- Σ31 (651)[-111] symmetric tilt grain boundary in rock-salt TiN: DFT-r2SCAN (remark: not checked against measurements) separation energy 2.59 J/m²
- O_i in low-density a-InGaZnO₄ (ρ = 5.24 g/cm³), at a site where it rests at charge 0 as a peroxide ion, with O bonded to Ga at 1.93 Å, Zn at 2.25 Å, In at 2.48 Å, and O bonded to Zn at 2.11 Å, In at 2.15 Å, Zn at 2.38 Å: DFT-r2SCAN (remark: a learned potential made the glass; not checked against measurements, and a related check on crystals missed; the RPA puts such levels lower in energy; one site in one model) (0/2−) defect level below the bottom of the conduction band 0.95 eV
- single W dopant replacing a host atom 4.4 Å under the Ir(111) surface: r²SCAN+rVV10 on rescaled rev-vdW-DF2 geometries (remark: the same calculation in rev-vdW-DF2 missed its lab check on pure metals) formation energy of substitutional W on the Ir site (referenced to the elemental solids) -1.30 eV
- lone CO₂ molecule on a substrate-free, pristine SiO₂ sheet with the hexagonal bilayer structure: transition-state theory on HSE06-D3(BJ) on r²SCAN+rVV10 geometries (remark: not checked against measurements; rough, by a factor of ten or more; no tunnelling) log10 of the permeation rate per pore in s⁻¹ from the gas at 1 bar and 25 °C -10.2, log10 of the permeation rate per pore in s⁻¹ from the gas at 1 bar and 400 °C -2.0
- reaction Rh(cod)(Cp)* → Rh(cyclo[CH2CH2CHCHCH2CHCHCH])(Cp)* + H* on Rh(111) precovered with 3.8 NH per nm², 1.57 nm² cell, cod: 1,5-cyclooctadiene: r²SCAN+rVV10//rev-vdW-DF2 (remark: the same calculation in rev-vdW-DF2 missed its lab check on clean surfaces' barriers; any barrier to entering the layer is left out; the slab's lower magnetic state isn't used) transition-state energy relative to the gas-phase reactant -0.68 eV
- clean (010) face of orthorhombic NiSi (Pnma, shortest axis b), surface Si atom (bonded to 4 Ni and Si, and to Cl of the adsorbate; 0.1 Å above the adsorbate-free surface's top heavy atom) beside reacted BCl3 (split into BCl2 (on Ni and Si) and Cl (on Si)), coverage 0.89 × 10¹⁴ cm⁻²: PBEsol ΔSCF on r²SCAN+rVV10 geometries (remark: its lab check passed, but had no case like this; the thin slab distorts; the surface is metastable, as it has a lower form; other products may be lower) Fermi-referenced Si 2p3/2 XPS binding energy calibrated to a single measured peak 99.95 eV, Si 2p3/2 binding energy shift relative to the substrate peak 0.18 eV
- bare (110)-oriented molybdenum surface, Si atom (in SiH; bonded to H, and to 4 Mo of the surface) of reacted SiH2 (split into SiH (on Mo) and H (on Mo)), coverage 0.89 × 10¹⁴ cm⁻²: r²SCAN on r²SCAN+rVV10 geometries (remark: other products may be lower) Bader charge on Si in the ground state 0.34 e, QTAIM charge of Si in the presence of the core hole, including the hole's charge -0.38 e, Bader electrons gained by the adsorbate upon core-hole creation (overestimates the charge transfer) 1.37
- a proton bound to N at the 180° domain wall on (21-30) in wurtzite AlN, an IDB* with a kink every 2½ cells, whose step moves those kinks, charge +1, one defect per 82 Å² of wall: r²SCAN+rVV10 (remark: not checked against measurements; the defect partly reverses its neighbours; uncorrected for its images' field, which can attract the wall) defect–domain-wall binding energy (positive = attractive) 0.550 eV, absolute energy difference between the two domains 0.000 eV